At the PET-OMat-S (machine-learned potential) level, N6P2SnTi (No. 44) shows a bulk modulus K of 165 GPa.
According to PBE, the neutral V_P defect (site 1 of 4) in Nb6P7Ta (No. 187) (42-atom supercell, referenced to the pure elements) (remark: doubtful) has a defect formation enthalpy ΔH_f of 3.85 eV.
At the r²SCAN level, MgSn2GeO4 (Pm) (remark: doubtful: it includes the strain energy of another functional's geometry) shows a ΔH_f of -1.59 eV per atom.
At the LDA level, the (11-20) surface of Zn5SSe2Te2 (R3m) (6.2 Å film) (remark: doubtful: it includes the strain energy of another functional's geometry) shows a surface energy σ of 0.44 J/m².
According to optB88-vdW, CCa3Te (No. 221) has a ΔH_f of -0.71 eV per atom.
According to r²SCAN, a (1 0 0)-oriented CoFeNi surface (No. 12) (5.9 Å thick) (remark: doubtful: it includes the strain energy of another functional's geometry) has a surface energy σ of 2.03 J/m².
According to optB86b-vdW, the Zr_Ti defect (next to 3 S and 3 Se) in S3SeSnTi (No. 156) (1 of 6 replaced) (remark: doubtful: it includes the strain energy of another functional's geometry) has a ΔE_sub of -0.79 eV.
According to SCAN, a (0 0 1)-oriented C2Ca surface (No. 139) (15.8 Å thick) has an E_vac − E_CBM of 4.49 eV.